DFT results

| crystal | space group | case | method | remark | result |
|---|---|---|---|---|---|
| Th2CuAgAsPO2 | Pmm2 | 1 + 1 superlattice | PBEsol | - | optical reflectivity at a wavelength of 589 nm 46.23 %; refractive index n (λ = 589 nm) 4.542; extinction coefficient κ (λ = 589 nm) 1.752; refractive index n (λ = 193 nm) 2.191; extinction coefficient κ (λ = 193 nm) 1.862 |
| TaMnO2F4 | P4/mmm, tetragonal | SL with (m, n) = (2, 2) | r²SCAN | not the ground state | optical reflectivity at a wavelength of 589 nm 3.884 %; refractive index n (λ = 589 nm) 1.410; extinction coefficient κ (λ = 589 nm) 0.244; refractive index n (λ = 193 nm) 1.216; extinction coefficient κ (λ = 193 nm) 0.721 |
| Mo2RhCo | Pmmn, orthorhombic | - | PBEsol | - | optical reflectivity at a wavelength of 589 nm 64.71 %; refractive index n (λ = 589 nm) 4.664; extinction coefficient κ (λ = 589 nm) 4.559; refractive index n (λ = 193 nm) 1.000; extinction coefficient κ (λ = 193 nm) 2.798 |
| beta-RbCuC2 | - | - | r²SCAN | doubtful: two programs disagree under PBEsol | optical reflectivity at a wavelength of 589 nm 19.71 %; refractive index n (λ = 589 nm) 2.587; extinction coefficient κ (λ = 589 nm) 0.146 |